CsPbAs in R3m, rhombohedral by SG4 -> conduction-band effective mass 0.30 m₀
BaMoO4 in P21/m by HLE16 (remark: doubtful) -> conduction-band effective mass 8.46 m₀
SnGe₄S₄Te in R3m, rhombohedral by r2SCAN (remark: doubtful: the gap is so narrow that the bands may be inverted) -> conduction-band effective mass 0.17 m₀
In₂TeSe in P6₃mc, hexagonal, 2D sheet, 2-layer by r²SCAN+D3(BJ) -> conduction-band effective mass 0.17 m₀
MgSnP2O8 in C2/m by r2SCAN -> conduction-band effective mass 0.57 m₀
Ag₂ZnSiS₂Se₂ in P1, triclinic by HSE06 -> conduction-band effective mass 0.19 m₀
Ag₂HgSI₂ in Cmc2₁, orthorhombic by r2SCAN -> conduction-band effective mass 0.27 m₀
Ga₄Al₅InP₄Sb₆ in Cm, monoclinic by r2SCAN -> conduction-band effective mass 0.20 m₀
MgZrIrIn in F-43m by PBEsol -> conduction-band effective mass 1.07 m₀
NaLi₃H₄Se₄ in P2, monoclinic by PBEsol -> conduction-band effective mass 0.36 m₀
CuAgCdSiS₂Te₂ in C2, monoclinic by r2SCAN -> conduction-band effective mass 0.17 m₀
SrCa₂Te₃ in Immm, orthorhombic by LDA (remark: doubtful) -> conduction-band effective mass 0.32 m₀
LiZnCl3 in Cmc21, sheet, 2 layers by r²SCAN+D3(BJ) -> conduction-band effective mass 0.46 m₀
MgAg₂SiTe₄ in I4̄2m, tetragonal by TASK (remark: doubtful) -> conduction-band effective mass 0.24 m₀
Al₅AsSb₄ in Imm2, orthorhombic by r²SCAN+rVV10 -> conduction-band effective mass 0.37 m₀
CsSnSbBr₆ in P312, trigonal by PBEsol -> conduction-band effective mass 0.64 m₀